Simulation summary

Within DFT-r2SCAN, orthorhombic VPd4Cu3 (Pmma) is found to have a near-Fermi-level density of states (DOS, window half-width ≈ 0.4 eV) of 0.732 states/eV per atom. monoclinic Sc3CoRh2Pt6 (C2/m) was studied in PBEsol+DMFT, where its largest persistent d-electron local moment in the paramagnet equals 1.491 Bohr magnetons, its max. d-shell μ_inst equals 1.821 Bohr magnetons and its quasiparticle mass renormalization equals 2.206. A sodium dopant on a calcium site in monoclinic CaLa2Se4 (P2/m) (sublattice concentration 1/4) was studied in DFT-PBEsol, where its energy of substitution equals 2.80 eV. Within DFT (LDA), monoclinic PbGeI4 (C2/m) is found to have a theoretical widest band gap in the vicinity of the Fermi level of 1.912 eV and a theoretical E_gap (HOMO-LUMO) of 1.912 eV.